Computed values

Ge3TeSe2 in P3m1, Te on Se's site, site 1b at 1/3 2/3 0.8, in the growth that favours it most by r2SCAN+rVV10 with HSE06 band edges → formation energy with Fermi level at valence band top (charge 0) 0.13 eV
CsSbF4 in Pbam, Sb on Cs's site, site 4g at 0.09 0.12 0, in the growth that favours it most by r2SCAN with HSE06 band edges (remark: From another starting structure this defect rearranged the whole cell, so a lower form exists, its energies are upper limits, and its levels may be wrong) → formation energy with Fermi level at valence band top (charge -3) 14.11 eV, formation energy with Fermi level at valence band top (charge -4) 17.95 eV
ZnSc2O4 in Fd-3m, Zn vacancy, in the growth that favours it most by r2SCAN with HSE06 band edges → formation energy with Fermi level at valence band top (charge +4) 2.57 eV, formation energy with Fermi level at valence band top (charge +3) 2.88 eV, formation energy with Fermi level at valence band top (charge +2) 3.35 eV, formation energy with Fermi level at valence band top (charge -1) 5.97 eV, formation energy with Fermi level at valence band top (charge -2) 7.02 eV
alpha-MoTe2, Nb-for-Mo substitution, at the defect's most favorable μ limit by r2SCAN+rVV10 with HSE06 band edges → formation energy with Fermi level at valence band top (charge 0) 0.37 eV, formation energy with Fermi level at valence band top (charge -1) 0.45 eV
ScSb3Te6 in No. 166, Sb vacancy, at the defect's most favorable μ limit by r2SCAN+rVV10 with HSE06 band edges → formation energy with Fermi level at valence band top (charge +3) 0.65 eV, formation energy with Fermi level at valence band top (charge +2) 0.76 eV, formation energy with Fermi level at valence band top (charge +1) 0.63 eV, formation energy with Fermi level at valence band top (charge 0) 1.54 eV, formation energy with Fermi level at valence band top (charge -1) 1.76 eV, formation energy with Fermi level at valence band top (charge -3) 2.07 eV
CuGaTeSe in No. 9, antisite Cu on the Ga sublattice, at the defect's most favorable μ limit by r2SCAN+rVV10 with HSE06 band edges → formation energy with Fermi level at valence band top (charge 0) 1.11 eV, formation energy with Fermi level at valence band top (charge -1) 1.20 eV, formation energy with Fermi level at valence band top (charge -2) 1.61 eV
Mg2SnSiAs4 in No. 82, antisite Mg on the Sn sublattice, at the defect's most favorable μ limit by r2SCAN+rVV10 with HSE06 band edges (remark: further charges may be stable) → formation energy with Fermi level at valence band top (charge -1) 2.33 eV, formation energy with Fermi level at valence band top (charge -2) 3.09 eV
Ba2Y(CO3)2F3 in No. 60, N-for-O substitution, position 8d, fractional coordinates 0.2, 0.12, 0.86, growth limit with the lowest E_form for this defect by r2SCAN with HSE06 band edges → formation energy with Fermi level at valence band top (charge +1) 1.76 eV, formation energy with Fermi level at valence band top (charge 0) 2.90 eV, formation energy with Fermi level at valence band top (charge -1) 6.01 eV
SnGeO4 in Cmmm, F on O's site, site 4i at 0 0.32 0, in the growth that favours it most by r2SCAN with HSE06 band edges → formation energy with Fermi level at valence band top (charge +1) -2.49 eV, formation energy with Fermi level at valence band top (charge 0) 0.46 eV
MgZrN2 in No. 166, Mg interstitial, at the defect's most favorable μ limit by r2SCAN with HSE06 band edges (remark: further charges may be stable) → formation energy with Fermi level at valence band top (charge +2) 0.16 eV, formation energy with Fermi level at valence band top (charge +1) 2.19 eV, formation energy with Fermi level at valence band top (charge 0) 4.23 eV
BaSr3F8 in No. 221, Sr interstitial, at the defect's most favorable μ limit by r2SCAN with HSE06 band edges → formation energy with Fermi level at valence band top (charge +2) -11.24 eV, formation energy with Fermi level at valence band top (charge 0) 4.29 eV
PtSiSb in No. 61, N-for-Sb substitution, at the defect's most favorable μ limit by r2SCAN with HSE06 band edges (remark: further charges may be stable) → formation energy with Fermi level at valence band top (charge -1) 5.07 eV, formation energy with Fermi level at valence band top (charge -2) 5.48 eV
pyrite-type PtN2, C-for-N substitution, chemical potential limit: equilibrium with host decomposition phases by r2SCAN with HSE06 band edges → formation energy with Fermi level at valence band top (charge 0) 1.40 eV, formation energy with Fermi level at valence band top (charge -1) 1.42 eV
Ga2TeS4 in No. 87, O-for-S substitution, at the defect's most favorable μ limit by r2SCAN+rVV10 with HSE06 band edges (remark: further charges may be stable) → formation energy with Fermi level at valence band top (charge +1) 0.95 eV, formation energy with Fermi level at valence band top (charge 0) 0.99 eV
Zn2SeS in P3m1, S on Zn's site, site 1b at 1/3 2/3 0.48, in the growth that favours it most by r2SCAN with HSE06 band edges (remark: further charges may be stable) → formation energy with Fermi level at valence band top (charge 0) 2.57 eV, formation energy with Fermi level at valence band top (charge -1) 3.64 eV, formation energy with Fermi level at valence band top (charge -2) 5.53 eV
β-GaS in No. 194, Cl-for-S substitution, at the defect's most favorable μ limit by r2SCAN+rVV10 with HSE06 band edges → formation energy with Fermi level at valence band top (charge +1) -0.08 eV, formation energy with Fermi level at valence band top (charge 0) 1.54 eV, formation energy with Fermi level at valence band top (charge -1) 3.31 eV
Ag3Sn2Si3P6 in I-43m, As on P's site, in the growth that favours it most by r2SCAN with HSE06 band edges → formation energy with Fermi level at valence band top (charge 0) -0.05 eV
zinc blende InP, Ru-for-In substitution, at the defect's most favorable μ limit by r2SCAN+rVV10 with HSE06 band edges → formation energy with Fermi level at valence band top (charge +1) 1.76 eV, formation energy with Fermi level at valence band top (charge 0) 2.54 eV, formation energy with Fermi level at valence band top (charge -1) 3.82 eV, formation energy with Fermi level at valence band top (charge -2) 5.66 eV
2H-SnS2, S vacancy, at the defect's most favorable μ limit by r2SCAN+rVV10 with HSE06 band edges (remark: further charges may be stable) → formation energy with Fermi level at valence band top (charge +2) -1.29 eV, formation energy with Fermi level at valence band top (charge +1) 0.26 eV, formation energy with Fermi level at valence band top (charge 0) 1.76 eV
Sr2ZnN2 in No. 139, Sr interstitial, at the defect's most favorable μ limit by r2SCAN with HSE06 band edges → formation energy with Fermi level at valence band top (charge +2) 1.58 eV
BaGa2Se4 in No. 66, antisite Se on the Ga sublattice, at the defect's most favorable μ limit by r2SCAN+rVV10 with HSE06 band edges → formation energy with Fermi level at valence band top (charge -3) 7.74 eV
K4Ru2OCl10 in No. 139, K vacancy, equilibrated with the material's decomposition phases, lattice site 4c (0, 0.5, 0) by r2SCAN+rVV10 with HSE06 band edges → formation energy with Fermi level at valence band top (charge +1) 2.43 eV, formation energy with Fermi level at valence band top (charge -1) 2.50 eV
CuAsO4 in No. 12, O interstitial, chemical potential limit: equilibrium with host decomposition phases by r2SCAN+rVV10 with HSE06 band edges → formation energy with Fermi level at valence band top (charge +2) 0.43 eV, formation energy with Fermi level at valence band top (charge +1) 0.29 eV, formation energy with Fermi level at valence band top (charge 0) 1.64 eV, formation energy with Fermi level at valence band top (charge -1) 3.81 eV
BeZnGe2As4 in No. 121, C-for-As substitution, at the defect's most favorable μ limit by r2SCAN with HSE06 band edges → formation energy with Fermi level at valence band top (charge 0) 2.62 eV, formation energy with Fermi level at valence band top (charge -1) 2.64 eV